Crystal  Symmetry  System  Method  Remark  Result
Cs2TeCl4Br2  I4/mmm, no. 139  -  SCAN  -  orientationally averaged effective hole mass (harmonic average) 1.437 mₑ
Hf2Zr2S5Se3  Pm, no. 6  sheared by +3% between the [100] and [010] axes  DFT (LDA)  -  orientationally averaged effective hole mass (harmonic average) 0.256 mₑ
mercurous azide  P21/c, no. 14  under 2 GPa  r2SCAN+D3(BJ)  -  orientationally averaged effective hole mass (harmonic average) 0.654 mₑ
Cd5HgS3Te3  Cm, no. 8  -  AM05+U  doubtful: the gap is so narrow that the bands may be inverted  orientationally averaged effective hole mass (harmonic average) 0.114 mₑ
Ag3AsO3  R3c, no. 161  (0001)-plane biaxial strain: +1.5%  AM05  -  orientationally averaged effective hole mass (harmonic average) 1.066 mₑ
calcium carbide  I4/mmm, no. 139  ε_biax = -3.6% in the (110) plane, all other strains zero  GLLB-SC  -  orientationally averaged effective hole mass (harmonic average) 2.081 mₑ
Sr4PBiO  I4mm, no. 107  -  DFT-PBEsol  doubtful  orientationally averaged effective hole mass (harmonic average) 0.276 mₑ
POF  P21  -  r2SCAN+D3(BJ)  doubtful  orientationally averaged effective hole mass (harmonic average) 1.055 mₑ
Na2ZnSnSe4  I-42m, no. 121  under 1 GPa  WC  -  orientationally averaged effective hole mass (harmonic average) 0.557 mₑ
CsKIn2F6  R3, no. 146  (10-10)-plane biaxial strain: +2.4%  DFT (LDA)  doubtful  orientationally averaged effective hole mass (harmonic average) 1.619 mₑ
H5NCl2  Imm2, no. 44  sheared by +3.6% between the [010] and [001] axes  r2SCAN+D3(BJ)  doubtful  orientationally averaged effective hole mass (harmonic average) 1.723 mₑ
Mo2W2S7Te  P3m1, no. 156  uniaxial ε_[11-20] = +1.6%, ε⊥ = 0  GFN1-xTB (tight binding)  doubtful  orientationally averaged effective hole mass (harmonic average) 0.941 mₑ
InAlB2P4  I-42m, no. 121  -  DFT-PBEsol  -  orientationally averaged effective hole mass (harmonic average) 0.271 mₑ; isotropic shear modulus μ (Hill approximation) 65.52 GPa; E_VRH 163.5 GPa; elastic modulus C11 154.8 GPa; elastic modulus C12 80.16 GPa
PbI2  -  sheet  DFT-r2SCAN  -  orientationally averaged effective hole mass (harmonic average) 1.280 mₑ
CsGaTe2  Ama2, no. 40  sheared by +1.5% between the [100] and [001] axes  HLE17  doubtful  orientationally averaged effective hole mass (harmonic average) 1.322 mₑ
Al2OTe2  Imm2  -  DFT-PBEsol  -  orientationally averaged effective hole mass (harmonic average) 1.133 mₑ; isotropic shear modulus μ (Hill approximation) 13.64 GPa; E_VRH 32.04 GPa; Poisson's ratio from the Hill-averaged bulk and shear moduli 0.174; polycrystalline P-wave velocity 2.970 km/s
BaSrZr2As4O16  C2/m, no. 12  sheared by +2.4% between the [010] and [001] axes  DFT-PBEsol  doubtful: the differences between the cells may be largely numerical noise or rounding  orientationally averaged effective hole mass (harmonic average) 3.931 mₑ
C16H6Cl2N4  P21/c, no. 14  under 1 GPa  DFT-r2SCAN  doubtful: the cell may not be fully relaxed  orientationally averaged effective hole mass (harmonic average) 2.464 mₑ
C12H12S4  P21/c, no. 14  under 2 GPa  TASK  -  orientationally averaged effective hole mass (harmonic average) 0.721 mₑ
Ga2Al2NP3  Cm  +1% biaxial strain in the (100) plane  DFT (LDA)  -  orientationally averaged effective hole mass (harmonic average) 0.244 mₑ
CaNbVO6  Cm, no. 8  sheared by +4.5% between the [010] and [100] axes  r2SCAN+rVV10  doubtful  orientationally averaged effective hole mass (harmonic average) 3.603 mₑ
Mg2CdAs2O8  P-1, no. 2  fixed Mg2CuAs2O8 cell  DFT-r2SCAN  -  orientationally averaged effective hole mass (harmonic average) 2.628 mₑ
NaLi2InF6  R3  -  DFT-r2SCAN  doubtful  orientationally averaged effective hole mass (harmonic average) 6.106 mₑ
Ge2TeS3  C2, no. 5  ε_[010] = -0.5%, uniaxial  DFT-PBEsol  doubtful  orientationally averaged effective hole mass (harmonic average) 0.859 mₑ
monoclinic magnesium tungstate  -  -  SCAN  doubtful  orientationally averaged effective hole mass (harmonic average) 3.798 mₑ
CaGeSe2  Fd-3m  -  vdW-DF3-opt2  -  orientationally averaged effective hole mass (harmonic average) 1.004 mₑ; isotropic shear modulus μ (Hill approximation) 35.70 GPa; E_VRH 88.19 GPa; elastic modulus C11 139.4 GPa; elastic modulus C12 13.61 GPa
C10H8Br2Cl2P2Pt  P-1, no. 2  -  rVV10  doubtful  orientationally averaged effective hole mass (harmonic average) 3.228 mₑ
C30H18  P21/c, no. 14  under 6 GPa  r2SCAN+rVV10  doubtful  orientationally averaged effective hole mass (harmonic average) 0.757 mₑ
Ga2SnGeO7  Cm, no. 8  -  DFT-PBEsol  doubtful  orientationally averaged effective hole mass (harmonic average) 3.184 mₑ
CAl4I6O  R3m, no. 160  -  mBEEF  -  orientationally averaged effective hole mass (harmonic average) 0.928 mₑ
tantalum pentoxide  P-1, no. 2  -  r2SCAN+D3(BJ)  doubtful  orientationally averaged effective hole mass (harmonic average) 3.030 mₑ
chloroform  P63, no. 173  under 3 GPa  r2SCAN+D3(BJ)  doubtful  orientationally averaged effective hole mass (harmonic average) 2.947 mₑ